Computed values

formula, space group, case, functional, remark, result
CdSiN₂, I4̄2d, -1.2% equibiaxial strain in (001), r²SCAN, -, "E_strained − E_unstrained 2.377 meV/atom; average in-plane normal stress (+ tensile, − compressive) -2.736 GPa"
ZnK₂O₂, I4/mmm, -, GGA-PBEsol, -, K0 34 GPa
BiLi₄RbCsSb, Pmm2, -, DFT-LDA, -, ΔHf -0.61 eV/atom
NbTaLi₂O₆, Amm2, -0.5% equibiaxial strain in (001), AM05, -, "E_strained − E_unstrained 0.363 meV/atom; average in-plane normal stress (+ tensile, − compressive) -0.683 GPa"
Au₄Mg₃Ca, P4/mmm, -, PET-MAD-S 1.6 (machine-learned potential), without LO-TO splitting, highest optical phonon frequency at Γ 262 cm-1
CdRuBaH₆, Cm, -, GGA-PBEsol, doubtful, total (electronic + ionic) dielectric constant 18.7
Pd₆NbSb, P4/mmm, -, PET-OMAD-S (machine-learned potential), -, lowest zone-centre optic mode frequency (negative when imaginary) 85.14 cm-1
CuBa₃N₂O, P4/mmm, -, SevenNet-0 (machine-learned potential), without LO-TO splitting, highest optical phonon frequency at Γ 668 cm-1
InPd₂F₈, C2/m, -, optB88-vdW, -, N(E) within ~0.4 eV of EF 0.240 states/eV per atom
SrMgPdGe2, I-4m2, +3% shear strain between [100] and [001], r²SCAN, -, lowest zone-centre optic mode frequency (negative when imaginary) 85.34 cm-1
Ba2Cu, I4/mmm, on the lattice of Ba2Ag, rev-vdW-DF2, -, lowest zone-centre optic mode frequency (negative when imaginary) 43.70 cm-1
PbPt₃, Pm3̄m, at the lattice parameters of Pt₃Al, PET-MAD-S 1.6 (machine-learned potential), -, lowest zone-centre optic mode frequency (negative when imaginary) 134.3 cm-1